[harmonic transition-state theory on optB88-vdW//rev-vdW-DF2] the reaction MoO2Br2* → MoOBr2* + O* on Mo(321) (remark: the same calculation in rev-vdW-DF2 missed its lab check on barriers; it probably has a faster way to split; further bonds break past the saddle): log10 k_fwd (s⁻¹) at 200 °C = 10.6, log10 k_fwd (s⁻¹) at 300 °C = 11.0, log10 k_fwd (s⁻¹) at 400 °C = 11.3, log10 of the reactive sticking probability at 300 °C = 0.0
[harmonic transition-state theory on rev-vdW-DF2] *CH3C(CH3)C(CH3)CH3 → *CH3C(CH2)C(CH3)CH3 + *H over Ru(10-11) (remark: this method missed its lab check on barriers): log10 k_fwd (s⁻¹) at 200 °C = 10.9, log10 k_fwd (s⁻¹) at 300 °C = 11.1, log10 k_fwd (s⁻¹) at 400 °C = 11.2, 300 °C reverse rate constant per site at unit coverages, log10(k/s⁻¹) = 4.7, log10 of the reactive sticking probability at 300 °C = 0.0
[HSE06-D3(BJ)//r²SCAN+rVV10] amorphous HfO2 with 6.7×10¹⁴ OH/cm², reaction HfCl4 → HfCl3* + Cl* at a full inhibitor layer of iodoethane (bound by EtI → C2H5* + I*; 1.7 per nm²), 1.19 nm² of surface per supercell (remark: not checked against measurements; one patch of a glass that a learned potential made): transition-state energy referenced to the reactants at infinite separation = -0.93 eV, reaction barrier from the adsorbed state = 0.98 eV, TS energy on the inhibited surface relative to that on the uninhibited surface, each at its best site = 1.44 eV, E(adsorbed products) − E(separated reactants) = -1.39 eV
[harmonic transition-state theory on optB88-vdW//rev-vdW-DF2] reaction AlH2(Me-amd)* → AlH(Me-amd)* + H* on Al-terminated θ-CuAl2(001), Me-amd: N,N'-dimethylacetamidinate (remark: the same calculation in rev-vdW-DF2 missed its lab check on barriers): log10 k_fwd (s⁻¹) at 200 °C = 6.9, log10 k_fwd (s⁻¹) at 300 °C = 8.1, log10 k_fwd (s⁻¹) at 400 °C = 9.0, 300 °C reverse rate constant per site at unit coverages, log10(k/s⁻¹) = 9.2, log10 of the reactive sticking probability at 300 °C = 0.0
[PBEsol (partly with r²SCAN force constants) + T-matrix and Boltzmann transport] beta-Si3N4 (P63/m), interstitial As, charge +2, 1 unpaired electron, no free-carrier scattering, 1e20 defects/cm³, averaged over directions (remark: the same calculation in r2SCAN missed its lab check on dopants that give free carriers; the defect's scattering is probably a little low; leaves out scattering by the defect's spin or reorientation; this method makes the pure crystal's conductivity far too high; rough, as an atom is too loosely held to be harmonic): LTC at 300 K with the defect modelled as massless and altering only the interatomic force constants = 107 W/(m·K)
[DFT (r2SCAN)] amorphous Ni55W45 with one W atom replaced by Rh, site average (remark: this method missed its lab check; a learned potential made the glass; only 1 site gave a value; sites were chosen for an easy hop of the host's atom): relative activation energy for vacancy hopping vs W (barrier difference less binding) = -0.49 eV
[DFT (r2SCAN)] amorphous indium gallium zinc oxide with an atomic ratio of In:Ga:Zn = 5:1:6, Zn atom (bonded to 5 O; 3.76 Å from the defect) at interstitial H (charge -1; as a hydroxyl; nearest metals Zn at 2.1 Å, In at 2.4 Å, Zn at 2.5 Å, Zn at 2.6 Å and Zn at 2.9 Å) (remark: such values missed their lab check; a learned potential made the glass; the structure isn't a minimum in HSE06; it may ionize in a larger cell; metals trap two of the electrons, and in HSE06 such forms are almost never as stable as charge +1; includes a lasting rearrangement of the glass): ⁶⁷Zn NQCC (C_Q) = 17.6 MHz, asymmetry parameter of the nuclear quadrupole interaction = 0.31
[HSE06//r²SCAN+rVV10] Si(110), with one H on each top Si atom, 1.25 nm² cell: highest occupied energy level in the top half of the slab with respect to vacuum = -5.05 eV, lowest empty level of the top half of the slab, measured from vacuum = -3.40 eV
[HSE06-D3(BJ)//r²SCAN+rVV10] amorphous SiO2 with 4.1×10¹⁴ OH/cm², reaction O-H* + Ru(EtCp)2 → O-Ru(EtCp)* + EtCpH (Ru(EtCp)2 = bis(ethylcyclopentadienyl)ruthenium) at a full inhibitor layer of trimethoxy(phenyl)silane (bound by SiPh(OMe)3 + H* → SiC8H11O2* + CH4O; 2.1 per nm²), less one molecule per cell,, 1.45 nm² of surface per supercell (remark: not checked against measurements; one patch of a glass that a learned potential made; the reference layer relaxed to a lower form; the slab has a lower form): transition-state energy referenced to the reactants at infinite separation = 1.10 eV, reaction barrier from the adsorbed state = 2.15 eV, E(adsorbed products) − E(separated reactants) = 0.54 eV, energy of the separated products relative to the separated reactants = 2.12 eV
[HSE06 on r²SCAN+rVV10 geometries] polar orthorhombic (Pca21) Hf0.75Zr0.25O2, stress-free, one quasi-random Hf24Zr8O64 cell, lowest unconstrained path found for polarization reversal in 32 formula units (remark: not checked against measurements): energy barrier to polarisation reversal, ΔEb = 69.5 meV per formula unit
[DFT-PBEsol] pseudomorphic platinum monolayer on tungsten (110) (remark: the added element's arrangement is assumed): work function = 4.96 eV
[a collision-limit estimate on r²SCAN-D4//PBE0-D3(BJ)] gas-phase reaction GaH2(NiPr2) → GaH2 + NiPr2 (remark: not checked against measurements): log10 of the upper limit to the high-pressure-limit rate constant (s⁻¹) at 200 °C = -14.7, log10 of the upper limit to the high-pressure-limit rate constant (s⁻¹) at 300 °C = -8.8, log10 of the upper limit to the high-pressure-limit rate constant (s⁻¹) at 400 °C = -4.7
[r²SCAN+rVV10] Re single atom on pristine 1H-phase WS2 monolayer, free-standing (remark: this method missed its lab check): transition-state energy of through-layer migration, bulk rhenium as reference = 8.96 eV
[HSE06 on r²SCAN geometries] amorphous In-Ga-Zn oxide (In:Ga:Zn = 3:1:1), O atom (bonded to 3 In at 2.06 to 2.08 Å), defect-free, quenched sample 4 (remark: such values missed their lab check; a learned potential made the glass): electric quadrupole coupling constant C_Q of the O-17 nucleus = 5.64 MHz
[DFT (r2SCAN)] S substituting for Si at the Σ3 (112)[1-10] symmetric tilt grain boundary in fluorite CoSi2, substituting for Si 1.4 Å from the boundary plane, one solute atom per 1.04 nm² (remark: not checked against measurements): solute segregation energy, referenced to a substitutional site in bulk CoSi2 (negative values favour segregation) = -0.02 eV
[ωB97M-V/SMD//B3LYP-D4] INT2 for Si–O bond cleavage in SiF3-OSi(OH)F2 (SiO2 cluster model) by aqueous HF2⁻, 3 further explicit waters, etchant at 1 mol/L, associative path; at this point: adduct: Wiberg bond index of the Si–O bond to the leaving group = 0.52, q_IAO(central Si) = 1.99 e, leaving O atom charge (IAO) = -1.04 e
[hybrid DFT (HSE06)] cristobalite-like germanium diselenide (I-42d), O replacing Se: nearest-neighbour O–Ge distance, charge state 0 = 1.79 angstrom, distance of the O atom from the lattice site, charge 0 = 0.75 angstrom, nearest-neighbour O–Ge distance, charge state -2 = 1.79 angstrom, distance of the O atom from the lattice site, charge -2 = 0.72 angstrom
[B2GP-PLYP-D3(BJ)//ωB97X-D3(BJ)] gas-phase dissociative ionization e⁻ + AlMe2(NH3) → AlMe2 + NH3⁺ + 2 e⁻ (remark: not checked against measurements): thermodynamic threshold (T = 0 K) = 10.87 eV
[rev-vdW-DF2] substitutional vanadium at the Mo site with an adjacent H adatom in free-standing monolayer 2H-MoS2 (remark: not checked against measurements): pairing energy (neutral defects, positive = bound) = 1.55 eV
[DFT-PBEsol] wurtzite GaN with B on 8.33% of the cation sites, (0001) film at 0% biaxial strain, one quasi-random Ga44B4N48 cell (remark: not checked against measurements): lattice parameter a = 3.130 angstrom, c-axis lattice parameter = 5.102 angstrom
[ωB97M-V//ωB97X-D3(BJ)] gas-phase dissociative ionization e⁻ + GaMe(Me-amd) → GaMe + Me-amd⁺ (rearranged) + 2 e⁻, Me-amd: N,N'-dimethylacetamidinato (remark: not checked against measurements): thermodynamic threshold (T = 0 K) = 10.37 eV
[r²SCAN+rVV10] gaseous tricarbonyl(methylcyclopentadienyl)manganese (Mn(MeCp)(CO)3), C atom (bonded to 3 H and C), isolated gas-phase molecule: r(C-H) = 1.09 angstrom, C–C bond length = 1.49 angstrom
[HSE06-D3(BJ)//r²SCAN+rVV10] amorphous Al2O3 with 7.2×10¹⁴ OH/cm², bis(tert-butylimido)bis(dimethylamido)molybdenum adsorbed on a full inhibitor layer of bis(dimethylamino)dimethylsilane (bound by SiMe2(NMe2)2 + H* → SiC4H12N* + C2H7N; 1.8 per nm²), 1.11 nm² of surface per supercell (remark: not checked against measurements; crowded by its periodic images; one patch of a glass that a learned potential made; the slab has a lower form): molecular E_ads, negative for exothermic adsorption = -0.76 eV
[DFT (r2SCAN)] amorphous indium gallium zinc oxide with an atomic ratio of In:Ga:Zn = 3:1:2, O atom (bonded to 3 In and 1 Zn; 3.00 Å from the defect) at an O vacancy holding one H (charge +1; as H on metal; the missing O was bonded to 3 In; nearest metals In at 2.0 Å, In at 2.0 Å, In at 2.2 Å, Ga at 3.5 Å and Zn at 3.7 Å) (remark: not checked against measurements; a learned potential made the glass; without the cell's charged background, about 0.2 eV higher per unit of positive charge; with the core hole its sign may differ): initial-state O 1s core-level binding energy shift relative to the O average in the defect-free film = 0.12 eV, O 1s binding energy shift in the initial-state approximation, relative to the same atom without the defect = 0.20 eV
[RPBE//rev-vdW-DF2] Ni(CH3)Cl* → NiCl* + CH3* on Al/Ni-terminated NiAl(110) (remark: this method puts whole depositions too far uphill): reaction energy relative to isolated adsorbed species, without coadsorbate interactions = 0.45 eV
[LAK on r²SCAN geometries] amorphous indium gallium zinc oxide with an atomic ratio of In:Ga:Zn = 1:4:1, In atom (with a share of the trapped electrons; neighbours O at 2.18, 2.19, 2.23 and 2.34 Å; nearest metal Ga at 2.60 Å; 2.74 Å from the defect) at interstitial H (charge -1; as a hydroxyl; nearest metals Ga at 2.4 Å, Ga at 2.4 Å, Ga at 2.5 Å, In at 2.7 Å and In at 2.9 Å) (remark: such values missed their lab check, which had only other elements; a learned potential made the glass; metals trap two of the electrons, and in HSE06 such forms are almost never as stable as charge +1; includes a lasting rearrangement of the glass): ¹¹⁵In quadrupole coupling C_Q (eQV_zz/h) = -315 MHz, asymmetry parameter of the nuclear quadrupole interaction = 0.46
[r²SCAN + Boltzmann transport] Ta2N (P-3m1) (remark: this method missed its lab check): ρa(295 K), phonon-limited = 22.4 uOhm cm, ρc(295 K), phonon-limited = 12.7 uOhm cm, directionally averaged electron-phonon resistivity at 295 K = 17.8 uOhm cm
[ωB97M-V//ωB97X-D3(BJ)] gas-phase oxidative addition CoCp(CO) + CH3OH → CoH(CH3O)Cp(CO) (remark: this method missed its lab check on transition metals' reaction enthalpies): ΔrH(298 K) = 48.0 kJ mol⁻¹, Gibbs free energy change for the reaction at 100 °C and 1 bar = 116.3 kJ mol⁻¹, Gibbs free energy change for the reaction at 200 °C and 1 bar = 135.0 kJ mol⁻¹, Gibbs free energy change for the reaction at 300 °C and 1 bar = 153.5 kJ mol⁻¹, Gibbs free energy change for the reaction at 400 °C and 1 bar = 171.9 kJ mol⁻¹
[DFT (LDA)] HfO2:(La,Ta) in the polar Pca2₁ phase, on 3.12% and 3.12% of cation sites respectively, fully relaxed, one Hf30LaTaO64 special quasirandom structure (SQS), single-domain, x_1 along the long axis and x_3 along P, with P referenced to fluorite (remark: not checked against measurements): stiffness coefficient C44 = 94 GPa, stiffness coefficient C55 = 98 GPa, stiffness coefficient C66 = 138 GPa
[ωB97M-V//ωB97X-D3(BJ)] gas-phase dissociative ionization e⁻ + Ta(NtBu)Cl → TaCl + NtBu⁺ (rearranged) + 2 e⁻ (remark: not checked against measurements; includes a large, rough spin-orbit shift; spin-contaminated; a ground state's spin is unsure): thermodynamic threshold (T = 0 K) = 11.76 eV
[transition-state theory on HSE06-D3(BJ)//r²SCAN+rVV10] Si0.5Ge0.5(100)-(2×1), with one Cl on each dimer atom, etch step (*Ge)(*Si)(*SiCl)GeCl + HCl(g) → (*Ge)(*Si)GeCl2 + *SiHCl (HCl breaking the Ge-Si dimer bond), at the Ge that starts bonded to Cl at 2.16, Si at 2.41, Si at 2.47 and Ge at 2.44 Å, whose 2.47 Å bond breaks, 1.22 nm² cell (remark: r2SCAN+rVV10 missed its lab check on barriers; a lower path may exist; one random arrangement of the alloy): decadic logarithm of the barrier-crossing frequency per vacant site in s⁻¹ from the gas at 1 Torr and 25 °C = -26.0, decadic logarithm of the barrier-crossing frequency per vacant site in s⁻¹ from the gas at 1 Torr and 250 °C = -13.5, decadic logarithm of the barrier-crossing frequency per vacant site in s⁻¹ from the gas at 1 Torr and 600 °C = -6.7, log10 of the rate constant in s⁻¹ for reaction from the adsorbed state at 25 °C = -19.6, log10 of the rate constant in s⁻¹ for reaction from the adsorbed state at 250 °C = -6.2
[B2GP-PLYP-D3(BJ)//ωB97X-D3(BJ)] gas-phase dissociative ionization e⁻ + SnCl2(PMe3) → SnCl2⁺ + PMe3 + 2 e⁻ (remark: not checked against measurements): thermodynamic threshold (T = 0 K) = 11.17 eV